DFT results

Compound	Space group	System	Method	Remark	Result
Al5InSb6	No. 6	-	SCAN	-	theoretical width of the largest electronic gap close to EF 1.157 eV; theoretical energy separation between the highest filled and lowest empty states 1.157 eV
Ta3Mo2Fe	P4/mmm	(110) surface, 4.5 Å film	hybrid DFT (HSE06)	-	magnetic moment per atom 0.40 μB per atom
SrAgBi	P63mc	(11-20) surface, 9.8 Å film	HISS	doubtful: it includes the strain energy of another functional's geometry	surface energy per unit area 0.64 J/m^2
SrCa3O4	Pm-3m	Lu substituting for Sr, 1 in 4	DFT (r2SCAN)	-	a 4.859 angstrom; average bond length at the dopant site (6 nearest neighbors) 2.270 angstrom; relative change in mean atomic volume -2.539 %
Ta2Zr	No. 194	-	HISS	-	DOS within ~0.4 eV of EF 1.385 states/eV per atom
CoMnO4 (110)	No. 74	8.0 Å thick layer	r2SCAN+rVV10	doubtful: it includes the strain energy of another functional's geometry	surface energy per unit area 1.41 J/m^2
SrMo2Si2C	P4/mmm	P substituting for C, 1 in 4	hybrid DFT (HSE06)	-	ΔE_sub 0.12 eV
NbTi5C3N3	No. 156	O substituting for N (site 3 of 3), 1/12 substitution	r2SCAN+D3(BJ)-ATM	-	ΔE_sub -1.94 eV